- IrPbRhTi in I4̄m2, No. 119: r2SCAN density of states within about 0.2 eV of the Fermi energy 0.383 states/eV per atom, average Fermi velocity 2.550 10⁵ m/s
- Co₃Ta₄ in P6/mmm, No. 191: r2SCAN density of states within about 0.2 eV of the Fermi energy 0.874 states/eV per atom